A Ga atom (bonded to 4 O at 1.84 to 1.91 Å) in a-InGaZnO₄ model prepared by cooling at 270 K/ps (defect-free, melt-quenched sample 5) was studied in DFT (r2SCAN) (remark: such values missed their lab check; a learned potential made the glass), where its ⁷¹Ga quadrupolar coupling constant C_Q equals 18.0 MHz and its η_Q equals 0.66.

A Ga atom (bonded to 4 O; 3.95 Å from the defect) at an O vacancy (charge +2; the missing O was bonded to 1 Ga and 3 Zn; nearest metals Zn at 2.1 Å, Ga at 2.3 Å, Zn at 2.5 Å, Zn at 2.6 Å and Zn at 3.1 Å) in non-crystalline In–Ga–Zn oxide with [In]:[Ga]:[Zn] = 1:3:6 was studied in HSE06 on r2SCAN geometries (remark: such values missed their lab check; a learned potential made the glass; includes a lasting rearrangement of the glass), where its ⁷¹Ga quadrupolar coupling constant C_Q equals -12.0 MHz.

A Ga atom (bonded to 4 O; 3.43 Å from the defect) at interstitial H (charge -1; as a hydroxyl; nearest metals Ga at 2.4 Å, Ga at 2.7 Å, Ga at 2.8 Å, Ga at 2.9 Å and Ga at 3.1 Å) in amorphous form of Ga₂O₃ was studied in DFT (r2SCAN) (remark: such values missed their lab check; a learned potential made the glass; metals trap two of the electrons, and in HSE06 such forms are almost never as stable as charge +1), where its ⁷¹Ga quadrupolar coupling constant C_Q equals 22.8 MHz and its η_Q equals 0.09.

A Ga atom (bonded to 4 O; 3.74 Å from the defect) (the lower in coupling of 2 such) at an O vacancy (charge 0; the missing O was bonded to 3 Ga; nearest metals Ga at 1.4 Å, Ga at 1.7 Å, Ga at 2.1 Å, Ga at 3.5 Å and Ga at 3.5 Å) in non-crystalline In–Ga–Zn oxide with [In]:[Ga]:[Zn] = 1:3:2 was studied in DFT (r2SCAN) (remark: such values missed their lab check; a learned potential made the glass; the sign means little, as η is near 1), where its ⁷¹Ga quadrupolar coupling constant C_Q equals -21.4 MHz and its η_Q equals 0.90.